Simulation summary

| crystal | system | theory | remark | result |
|---|---|---|---|---|
| tetragonal SrTiO$_{3}$ | vanadium replacing titanium, charge 0, spin 1/2, about C1 symmetry, nucleus: O with 1 Ti at 1.89 Å, 1 V at 1.99 Å and 2 Sr at 2.68 to 2.74 Å, 1.99 Å from the atom with the most spin, mean of 2 alike | HSE06 | some of the distortion may be the host's own | isotropic ¹⁷O hyperfine coupling a 2.88 MHz; axial ¹⁷O hyperfine coupling b (A∥ = a + 2b) -2.94 MHz; quadrupole coupling eQVzz/h of ¹⁷O -1.93 MHz; field-gradient asymmetry η 0.23; net spin on the atom (in its Voronoi cell) 0.016 electrons; net p spin on the atom (in its PAW sphere) 0.003 electrons |
| wurtzite AlN with Zn on 16.7% of the cation sites and Zr on 16.7% of the cation sites | (0001) film at +3% biaxial strain, one quasi-random Al32Zn8Zr8N48 cell, lowest unconstrained path found for polarization reversal in 48 formula units | HSE06 on r2SCAN+rVV10 geometries | not checked against measurements | switching barrier 56.4 meV per formula unit |